Simulation summary

formula & space group & case & theory & remark & result \\
\hline
Mg2Ga & P-62c & (10-10) surface & r2SCAN & - & vacuum work function 3.9 eV \\
Be$_2$BaS$_3$ & #63 & - & r2SCAN+rVV10 & - & ΔH$_f$ -1.6 eV atom⁻¹ \\
MnP-type FeAs & Pnma & (011) surface & RPBE & - & H adsorption energy (RPBE) 0.09 eV; O adsorption energy (RPBE) 0.76 eV; RPBE adsorption energy difference E$_{ads}$(H) − E$_{ads}$(O) -0.67 eV \\
Ba impurity in a 10 nm Al$_9$Ga$_{11}$In$_{16}$N$_{36}$ layer & - & - & HSE06 multiphonon and radiative capture coefficients in Shockley-Read-Hall statistics & - & log10(τ$_{SRH}$) -8.26 s \\
Si: the Si(001) surface with 3 O and 3 H added, structure 5f0f78 & - & - & r2SCAN & - & E − E$_{initial}$ -0.48 eV \\
LaPdBi & F-43m & (100) surface & r2SCAN+rVV10 & - & surface energy σ 1.0 J m⁻² \\
GaAs doped with magnesium (10^16.6 cm⁻³) and oxygen (10^17.2 cm⁻³) at a growth temperature of 875 °C and an anion share of 0.5 & - & - & VASP (PBEsol) & - & log₁₀(p/cm⁻³) 16.50; decimal logarithm of the compensation charge density in cm⁻³ 16.3; dopant chemical potential relative to saturation 0.815 eV \\
Σ5(310) boundary in gold decorated with bismuth and sulfur & - & - & PBE & - & γ$_{GB}$ -0.672 J m⁻²; separation work 0.681 J m⁻²; E$_{seg}$ of the least bound solute -0.713 eV; excess volume per GB area ΔV/A 2.47 Å \\
V$_6$PbS$_8$ & #1 & (001) face & RPBE & - & H adsorption energy (RPBE) -0.88 eV \\
BaFe2Al9H2 & Cmmm & - & r2SCAN & - & mass per unit volume 3.74 g/cm^3; cohesion energy 3.73 eV atom⁻¹; electronic DOS g(E$_F$) 0.161 per eV per atom \\
In$_7$Pt$_3$ & #229 & - & PBE & - & net spin moment 0.0 μB per atom \\
ordered Mg$_{0.5}$Zn$_{0.5}$O & #123 & - & r2SCAN+rVV10 & no self-trapped carrier was found & stabilisation energy of the self-trapped hole relative to the delocalised hole 0.00 eV \\